Calculated properties

Formula	Symmetry	Method	ΔHf [eV/atom]
CuGd₂O₆Ti	Pmc2₁	r2SCAN+U	-3.09
P₂S₄SrY₅	P3̄m1	r²SCAN	-2.21
Sr2CaTi3Pd6Sb6	P3m1	r²SCAN	-0.83
Hf₃N₄Sc	Pm3̄m	r²SCAN	-2.03